Computed values

crystal; symmetry; functional; remark; result
Mg4AsSe2I; I-4; HLE17; doubtful; mh* (harmonic average over directions) 1.499 m_e
tin monoxide; Pca21; GLLB-SC; -; mh* (harmonic average over directions) 0.861 m_e
Ga5P3As2; Imm2; BLYP; -; mh* (harmonic average over directions) 0.157 m_e
SbNS; P21/c; rev-vdW-DF2; -; mh* (harmonic average over directions) 0.387 m_e
VCrTlI6; P312; HISS; doubtful; mh* (harmonic average over directions) 0.358 m_e
PtCa2O4; Pbam; vdW-DF-C09; doubtful; mh* (harmonic average over directions) 2.069 m_e
Nb2Lu5LaO14; C2/m; PBEsol; -; mh* (harmonic average over directions) 2.259 m_e
SnInTe; R-3m; LDA; doubtful: the gap is so narrow that the bands may be inverted; mh* (harmonic average over directions) 0.794 m_e
Zn2CaRb2S4; C2/m; LDA; doubtful; mh* (harmonic average over directions) 0.852 m_e
PdK2S2; Pbam; r2SCAN; -; mh* (harmonic average over directions) 1.341 m_e
Zn2KCsSbP; C2/m; r2SCAN; -; "mh* (harmonic average over directions) 0.156 m_e; ΔE_mix vs. P-3m1 CsKZn2Sb2 and P-3m1 CsKZn2P2 21.64 meV/atom"
Zn2KCsAs2; P-3m1; r2SCAN; -; mh* (harmonic average over directions) 0.135 m_e
HgPb2Br4; C2/m; r²SCAN+rVV10; -; mh* (harmonic average over directions) 0.329 m_e
NaYTl2Cl6; R-3; r²SCAN+SOC; -; mh* (harmonic average over directions) 3.712 m_e
CsYCdBr6; P312; optB88-vdW; doubtful; mh* (harmonic average over directions) 4.638 m_e
PtFeTi2Sb2; I-42d; LDA; doubtful; mh* (harmonic average over directions) 0.689 m_e